With HSE06 hybrid DFT, we obtain for iron at the indium position (Fe_In) in ZnInGaO4 (R3m) (ordered model, charge +1, 4 unpaired electrons) (remark: its small supercell probably lowers the symmetry) a distance between Fe and its nearest O neighbour of 1.93 Å, a bond-stretching force constant k between Fe and its nearest O neighbor of 4.1 eV/Å², a d(Fe–O) for the 2nd–3rd nearest O atoms of 1.94 Å, a bond-stretching force constant between iron and each of its 2nd to 3rd closest oxygen atoms of 3.7 eV/Å², a separation between iron and its 4th closest neighboring oxygen atom of 1.96 Å and a bond-stretching force constant k between Fe and its 4th closest O atom of 3.1 eV/Å².